We ran PBEsol on AuSbAs (P2_13) and found that its Hill-averaged Poisson ratio is 0.361, its longitudinal wave speed cL in a polycrystal is 3.715 km/s, its transverse sound velocity vt of the polycrystalline aggregate is 1.734 km/s and its θD from the mean sound velocity is 206.7 K.
We ran r²SCAN on Y4BSeS2 (Imma) (Imma order with 62% unlike pairs) and found that its crystallographic density Dx is 4.948 g/cm³, its nearest-neighbor distance averaged over all atoms is 2.753 Å, its lattice parameter a is 7.845 Å, its b-axis length is 11.10 Å and its c-axis lattice parameter is 7.855 Å.